DFT results

According to DFT-LDA, a sheet of HfSnSe4 in P2/m (1 layer) (remark: doubtful: it includes the strain energy of another functional's geometry) has a ΔHf of -0.71 eV per atom.
According to r2SCAN meta-GGA, monoclinic Co₃Mo₃Ge₂Si₂ in Pm, no. 6 has a ΔHf of -0.09 eV per atom.
According to DFT (PBE), rhombohedral ordered PdTe₀.₇₅S₁.₂₅ in R3, no. 146 has a ΔHf of -0.21 eV per atom.
According to DFT (PBE), orthorhombic CuPt₃ in Pmmm, no. 47 has a ΔHf of -0.06 eV per atom.
According to BLYP, β-MnNi (remark: doubtful: it includes the strain energy of another functional's geometry) has a ΔHf of -0.04 eV per atom.
At the SCAN level, tetragonal ordered Ba₀.₅Sr₀.₂₅Ca₀.₂₅SnO₃ in I4/mmm, no. 139 (remark: doubtful: it includes the strain energy of another functional's geometry) shows a ΔHf of -2.49 eV per atom.
At the DFT (PBE) level, tetragonal ReCaSr₂S₆ in I4/m, no. 87 shows a ΔHf of -1.22 eV per atom.
At the DFT (PBEsol) level, orthorhombic RuTiCaSrO₆ in Pmmm, no. 47 shows a ΔHf of -2.57 eV per atom.
At the DFT (PBE) level, Co3Ge2S2 in R-3m (remark: doubtful: it includes the strain energy of another functional's geometry) shows a ΔHf of -0.24 eV per atom.
At the DFT-LDA level, TiCoCuAl in Pmm2 (remark: doubtful: it includes the strain energy of another functional's geometry) shows a ΔHf of -0.24 eV per atom.
According to PBE+D3(BJ), monoclinic Mo₂WS₃Se₃ in Cm, no. 8 has a ΔHf of -0.82 eV per atom.
According to r2SCAN+rVV10, a 2D sheet of monoclinic MoTaSe₄ in Cm, no. 8 (1-layer slab) (remark: doubtful: it includes the strain energy of another functional's geometry) has a ΔHf of -0.75 eV per atom.
According to DFT-LDA, monoclinic NiMnCl₂Br₂ in C2/m, no. 12 (remark: doubtful: it includes the strain energy of another functional's geometry) has a ΔHf of -0.84 eV per atom.
According to DFT (PBEsol), tetragonal AuSrSi₃ in I4mm, no. 107 has a ΔHf of -0.45 eV per atom.
According to DFT (PBE), monoclinic Al₂ZnNi in P2₁/m, no. 11 has a ΔHf of -0.24 eV per atom.
At the r2SCAN meta-GGA level, tetragonal PaC₂ in I4/mmm, no. 139 shows a ΔHf of -0.45 eV per atom.
At the PET-MAD-S 1.6+D3(BJ) (machine-learned potential) level, monoclinic Bi₃SbSe₃Te₃ in Cm, no. 8 shows a ΔHf of -0.30 eV per atom.
At the DFT (PBE) level, monoclinic BiSb₃Se₃Te₃ in Cm, no. 8 shows a ΔHf of -0.21 eV per atom.
According to DFT (PBE), PbSO3 in P21/m has a ΔHf of -1.28 eV per atom. Measurements on PbSO3 (phase not stated) find a formation enthalpy of -669.9 kJ/mol (298 K).
According to PET-MAD-S 1.6 (machine-learned potential), monoclinic CuAgF₄ in P2₁/c, no. 14 has a ΔHf of -1.54 eV per atom.
According to r2SCAN meta-GGA, trigonal AlB₂P₂As in P3m1, no. 156 (remark: doubtful: it includes the strain energy of another functional's geometry) has a ΔHf of -0.14 eV per atom.
At the r2SCAN meta-GGA level, Sn6MgZnO8 in P1 shows a ΔHf of -1.48 eV per atom.
According to r2SCAN meta-GGA, cubic In₂Sc₆CN in Fm3̄m, no. 225 has a ΔHf of -1.09 eV per atom.
At the RPBE level, monoclinic NbTa₅C₆ in P2/m, no. 10 shows a ΔHf of -0.67 eV per atom.
At the PET-OMat-S (machine-learned potential) level, orthorhombic ordered YSc₀.₅Al₁.₅N₃ in Pmmm, no. 47 shows a ΔHf of -1.18 eV per atom.
At the r2SCAN+rVV10 level, monoclinic ordered Sn₀.₅Si₀.₅O₂ in C2, no. 5 (remark: doubtful: it includes the strain energy of another functional's geometry) shows a ΔHf of -2.25 eV per atom.
According to MACE-MPA-0+D3(BJ) (machine-learned potential), a 2D sheet of Pt₂SnS₂TeSe₃ has a ΔHf of -0.27 eV per atom.
According to DFT (PBE), Be3ZnO4 in Amm2 has a ΔHf of -2.31 eV per atom.
At the DFT-LDA level, FeCoNi2B2 in Fmm2 (remark: doubtful: it includes the strain energy of another functional's geometry) shows a ΔHf of -0.30 eV per atom.
According to PET-MAD-S 1.6 (machine-learned potential), tetragonal SnPbCs₂BrCl₅ in I4mm, no. 107 has a ΔHf of -1.69 eV per atom.
At the MACE-MPA-0 (machine-learned potential) level, orthorhombic SnHfO₄ in Cmmm, no. 65 shows a ΔHf of -2.75 eV per atom.
At the PBE+SOC level, FeSi-type BeAu (remark: doubtful: it includes the strain energy of another functional's geometry) shows a ΔHf of -0.17 eV per atom.